Computed values

1. cesium hexachlorocerate(IV) (Cs2CeCl6) [Fm-3m, no. 225]: HSE06 calculated bandgap 3.35 eV
2. Mg2NF [Pmma]: r2SCAN (remark: without LO-TO splitting) highest phonon wavenumber at q = 0 (without LO–TO splitting) 640 1/cm
3. Tm2GeI2 [R-3m, no. 166]: vdW-DF-cx (remark: 4f moments left out) net magnetization 0.00 Bohr magnetons per atom
4. NaNbSe2 [P63/mmc, no. 194], temperature: 300: Boltzmann equation in PET-MAD (on a structure that the potential relaxed and DFT didn't) orientationally averaged κ_ph at T = 300 K from the BTE with MLIP force constants 6.90 W/(m·K), lattice contribution to the thermal conductivity at 300 K, maximum over all directions (Boltzmann transport, machine-learnt potential) 8.60 W/(m·K), lattice thermal conductivity along the least conductive direction at 300 K (BTE, machine-learned potential) 3.50 W/(m·K), κ_ph anisotropy ratio (max/min, 300 K, MLFF + BTE) 2.48, mean lattice contribution to the thermal conductivity at 300 K with all elements monoisotopic (Boltzmann equation, machine-learnt potential) 7.00 W/(m·K), phonon ⟨Γ/ω⟩ at 300 K (MLIP, BTE) 1.2 %
5. Rb3TbF6 [I4/m, no. 87]: r2SCAN (remark: 4f moments left out) net magnetization 0.00 Bohr magnetons per atom
6. Na2SnI4 [Cmcm, no. 63]: an independent-particle absorption spectrum (r²SCAN+rVV10, shifted to HSE06's gap) birefringence at a wavelength of 589 nm 2.647, refractive index at 589 nm 3.44, calculated optical absorption edge minus bandgap 0.06 eV
7. CaNbB4 [P6/mmm]: r2SCAN electrical resistivity of a square nanowire 8 nm wide at 300 K (r2SCAN) 25.4 micro-ohm cm
8. LiBe2(BO3)F2 [Ccc2]: r²SCAN+rVV10 (remark: without LO-TO splitting) highest phonon wavenumber at q = 0 (without LO–TO splitting) 1413 1/cm
9. Bi2SnTe2 [I4/mmm, no. 139]: r2SCAN calculated bandgap 0.00 eV
10. CaC2-type lutetium dicarbide: r2SCAN calculated bandgap 0.00 eV [measured: band gap 0 eV (a metal, no gap)]
11. hafnium tritelluride (HfTe3) [Pmmn, no. 59]: r2SCAN solar absorptance of a flat surface 56 %, −ε′/ε″ (633 nm) 0.00, power reflection coefficient at 633 nm 43 %, light transmittance τ_v of a layer of thickness 10 nm under daylight illumination 52 %
12. lead orthosilicate (Pb2SiO4) [C2, no. 5]: r2SCAN D_calc 6.64 g/cm³ [measured: density 7.62 g/cm³ (M' form, single crystal)]
13. Ca2MgAsN [Ima2, no. 46]: r2SCAN (remark: without LO-TO splitting) highest phonon wavenumber at q = 0 (without LO–TO splitting) 483 1/cm
14. holmium monohydride (HoH) [P42/mmc, no. 131]: r2SCAN average volume per atom 16.6 Å³ per atom
15. RbSnVO4 [P3, no. 143]: r²SCAN+rVV10 D_calc 3.81 g/cm³, energy above the lowest-energy combination of other phases 68 meV atom⁻¹, cohesive energy (E_coh) 5.15 eV atom⁻¹
16. Li4BeN2 [Immm, no. 71]: optB86b-vdW average volume per atom 11.6 Å³ per atom
17. BaPb2As2 [R-3m, no. 166]: rev-vdW-DF2 D_calc 7.25 g/cm³, energy above the lowest-energy combination of other phases -67 meV atom⁻¹, density of states at the Fermi level 0.01 per eV per atom
18. SrMg2Ag3 [Cmmm, no. 65]: r2SCAN net magnetization 0.00 Bohr magnetons per atom
19. BaZrN2 [P4/nmm, no. 129]: r2SCAN average volume per atom 18.3 Å³ per atom
20. TaC2O4 [C2/m, no. 12]: r²SCAN+rVV10 average volume per atom 14.7 Å³ per atom
21. Hg3Ge3Si5O17 [P1, no. 1]: HSE06 calculated bandgap 2.12 eV
22. AuScS2 [R-3m, no. 166]: an optimally tuned hybrid with spin-orbit coupling calculated bandgap 2.53 eV
23. CsHgSb [P213, no. 198]: PBEsol average volume per atom 38.6 Å³ per atom
24. TlSbO3 [R-3, no. 148]: a calculation of effective masses (r²SCAN on HSE06's structure, without spin-orbit coupling) hole effective mass in the lightest direction 0.47 m_0, hole effective mass in the heaviest direction 2.64 m_0, separation ΔE between the top valence band and the next lower band at the hole band edge 1.17 eV, minimum CB to CB+1 separation ΔE_min around the CBM 2.33 eV, minimum VB1–VB2 splitting over states near the VBM 1.00 eV